Computed values

Calculations on an O atom (bonded to 2 In, 1 Ga and 1 Zn at 1.89 to 2.31 Å) in amorphous InGaZnO$_4$ with a low mass density of 5.24 g cm⁻³ (defect-free, quenched sample 7) with r²SCAN with semicore states (remark: such values missed their lab check; a learned potential made the glass; the sign means little, as η is near 1) yield an electric quadrupole coupling constant C_Q of the O-17 nucleus of -2.03 MHz. With HSE06 on r²SCAN geometries, we obtain for an O atom (bonded to 1 In and 3 Zn; 3.95 Å from the defect) at an O vacancy (charge 0; the missing O was bonded to 2 In and 2 Zn; nearest metals In at 2.0 Å, Zn at 2.0 Å, Zn at 2.1 Å, In at 2.4 Å and Zn at 3.4 Å) in indium zinc oxide (amorphous, 1 In per 2 Zn) (remark: such values missed their lab check; a learned potential made the glass; it may ionize in a larger cell) an electric quadrupole coupling constant C_Q of the O-17 nucleus of 1.30 MHz. Calculations on an O atom (bonded to 1 Ga and 3 Zn at 1.86 to 2.09 Å) in a-InGaZnO (In:Ga:Zn = 1:3:6) (defect-free, quenched sample 1) with HSE06 on r²SCAN geometries (remark: such values missed their lab check; a learned potential made the glass) yield an electric quadrupole coupling constant C_Q of the O-17 nucleus of -2.39 MHz. Calculations on an O atom (bonded to 2 Ga and 1 Zn at 1.83 to 2.03 Å) in a-InGaZnO (In:Ga:Zn = 3:2:1) (defect-free, quenched sample 2) with HSE06 on r²SCAN geometries (remark: such values missed their lab check; a learned potential made the glass) yield an electric quadrupole coupling constant C_Q of the O-17 nucleus of 5.38 MHz. Calculations on an O atom (of a hydroxyl; neighbours Ga at 1.86 Å (which has 4 O), In at 2.11 Å (5 O); H at 0.994 Å; 0.99 Å from the defect) at interstitial H (charge -1; as a hydroxyl; nearest metals Ga at 2.4 Å, In at 2.4 Å, Ga at 2.6 Å, Ga at 2.7 Å and Ga at 3.3 Å) in a-InGaZnO (In:Ga:Zn = 1:4:1) with LAK on r²SCAN geometries (remark: such values missed their lab check; a learned potential made the glass; metals trap two of the electrons, and in HSE06 such forms are almost never as stable as charge +1; includes a lasting rearrangement of the glass) yield an electric quadrupole coupling constant C_Q of the O-17 nucleus of 5.73 MHz and an asymmetry parameter of the nuclear quadrupole interaction of 0.66. With HSE06 on r²SCAN geometries, we obtain for an O atom (bonded to 4 Zn; 3.31 Å from the defect) at interstitial H (charge +1; as a hydroxyl; nearest metals Zn at 2.4 Å, Zn at 2.5 Å, Zn at 2.6 Å, Zn at 2.6 Å and Zn at 2.7 Å) in indium zinc oxide (amorphous, 1 In per 5 Zn) (remark: such values missed their lab check; a learned potential made the glass; includes a lasting rearrangement of the glass) an electric quadrupole coupling constant C_Q of the O-17 nucleus of -2.30 MHz. Calculations on an O atom (bonded to 3 In; to 4 In without the defect; 3.44 Å from the defect) at interstitial H (charge +1; as a hydroxyl; nearest metals Ga at 2.5 Å, Zn at 2.6 Å, In at 2.7 Å, In at 2.9 Å and In at 3.1 Å) in a-InGaZnO (In:Ga:Zn = 3:1:1) with r²SCAN (remark: such values missed their lab check; a learned potential made the glass) yield an electric quadrupole coupling constant C_Q of the O-17 nucleus of 3.21 MHz and an asymmetry parameter of the nuclear quadrupole interaction of 0.34. With LAK on r²SCAN geometries, we obtain for an O atom (bonded to 2 In and 2 Zn at 1.94 to 2.15 Å) in amorphous In-Ga-Zn oxide (In:Ga:Zn = 2:2:1) (defect-free, quenched sample 8) (remark: such values missed their lab check; a learned potential made the glass) an electric quadrupole coupling constant C_Q of the O-17 nucleus of -2.58 MHz.